Computed values

Calculations on a (100)-oriented surface of Sc4SbTe3 in I4/mmm (8.7 Å thick layer) with DFT-r2SCAN yield a ⟨dNN⟩ of 2.842 Å, a distance between the top and bottom atomic planes of the slab of 6.258 Å and a shortest interatomic distance of 2.725 Å. Calculations on a neutral vacant Ti site (Vac_Ti) in Ti2CaSrO6 in I-42m (40-atom cell, chemical potentials of the pure elements) with N12 (remark: doubtful: it includes the strain energy of another functional's geometry) yield an E_f of 14.94 eV. With EAM (force field), we obtain for the (311) surface of PtAg3 in Pm-3m (4.8 Å film) a surface energy σ of 1.26 J/m2. Calculations on a neutral Ga antisite on the As site (Ga_As) (next to 4 Ga) in Ga3BNAs3 in P1 (32-atom supercell) with HISS yield a density of states N(E) averaged over approximately EF ± 0.4 eV of 0.079 states/eV per atom. Calculations on a (101)-oriented surface of Co3Fe2Mn in P4/mmm (10.7 Å thick layer) with DFT-PBEsol yield a calculated electronic band gap of 0.00 eV. With SCAN+rVV10, we obtain for a lutetium substitutional on antimony (site 1 of 2) in trigonal GeSb4Te7 (substituted fraction x = 1/12) (remark: doubtful: it includes the strain energy of another functional's geometry) a ΔE_sub of -2.95 eV. With HLE17, we obtain for Sr2SeBr2 in R-3m a calculated electronic band gap of 4.34 eV. Calculations on Ga2PtRh2IrMn2 in P-4m2 with DFT (LDA) yield a density of states N(E) averaged over approximately EF ± 0.4 eV of 0.462 states/eV per atom, a spin polarization near the Fermi level of 27.88 % and a maximum site-projected spin moment of 3.465 μB. With DFT (LDA), we obtain for Ag substituting for Pd in Rh2Pd in P-3m1 (1 in 9) a density of states N(E) averaged over approximately EF ± 0.4 eV of 1.575 states/eV per atom. Calculations on a sheet of PtOF2 in Pca21 (2 layers) with DFT-r2SCAN yield an electron affinity (EA) of 8.18 eV. With DFT-r2SCAN, we obtain for a neutral vacant Ba site (Vac_Ba) in Ir2CaBaN2 in P-4m2 (24-atom supercell) (remark: doubtful) a density of states N(E) averaged over approximately EF ± 0.4 eV of 0.436 states/eV per atom. Calculations on a (001)-oriented surface of Bi4Pt2Rh in C2/m (18.2 Å thick layer) with MS1 yield a density of states N(E) averaged over approximately EF ± 0.2 eV of 0.517 states/eV per atom. With DFT-r2SCAN, we obtain for Ta2ZrGe6 in C222 a calculated electronic band gap of 0.00 eV. Calculations on the (110) surface of ScZr3Cu4 in P4/mmm (6.8 Å film) with r2SCAN+SOC (remark: doubtful: it includes the strain energy of another functional's geometry) yield a surface energy σ of 1.62 J/m2. Calculations on an Ag dopant on an Al site (Ag_Al) in β1-AlCu3 in Fm-3m (1 out of 8) with DFT-HSE06 (remark: doubtful) yield a ΔE_sub of 1.14 eV. With DFT-r2SCAN, we obtain for C substituting for Ge in pyrite-type GeN2 in Pa-3 (1 in 16) a calculated max. energy gap near EF of 1.533 eV and a calculated electronic gap between occupied and empty levels of 0.807 eV.